Task: estimate the PBEsol result for a gallium dopant on a germanium site (Ga_Ge) in tetragonal Ge1 O4 Si1 in P4̄2₁m (site fraction 1/4).
Answer: substitution energy 1.18 eV

Q: What does PET-OMAD-S (machine-learned potential) give for a phosphorus dopant on a carbon site (P_C) in rhombohedral C1 Si3 in R3̄m (site fraction 1/8)?
A: The substitution energy is -0.59 eV.

Q: What does SevenNet-l3i5 (machine-learned potential) give for a zinc dopant on an indium site (Zn_In) in trigonal Ga3 In1 S4 in P3m1 (site fraction 1/4) (remark: doubtful: it includes the strain energy of another functional's geometry)?
A: The substitution energy is 0.48 eV.

Task: estimate the PBE result for a bismuth dopant on a titanium site (Bi_Ti) in tetragonal C1 Hf1 N1 Ti1 in P4/mmm (site fraction 1/8).
Answer: substitution energy 7.85 eV

Q: What does LDA give for As substituting for Se (site 3 of 4) in In2TeSe in P1 (1 in 8) (remark: doubtful: it includes the strain energy of another functional's geometry)?
A: The substitution energy is 1.30 eV.

Task: estimate the PBE+D3(BJ) result for a carbon dopant on an arsenic site (C_As) (site 5 of 6) in trigonal As3 Ga2 In1 in P3m1 (site fraction 1/18) (remark: doubtful: it includes the strain energy of another functional's geometry).
Answer: substitution energy 2.27 eV

Task: estimate the LDA result for a boron dopant on a carbon site (B_C) in wurtzite SiC ((0001)-oriented, in-plane biaxial strain of +1.5%, 1 of 18 sites doped) (remark: doubtful).
Answer: substitution energy 2.01 eV

Task: estimate the PBE result for a cadmium dopant on a scandium site (Cd_Sc) (next to 4 S and 2 Se) in a sheet of S3 Sc4 Se3 (site fraction 1/8).
Answer: substitution energy 4.23 eV